DFT results

1. InAlO3 (R32): r2SCAN meta-GGA (remark: without LO-TO splitting) highest phonon wavenumber at q = 0 (without LO–TO splitting) 693 cm⁻¹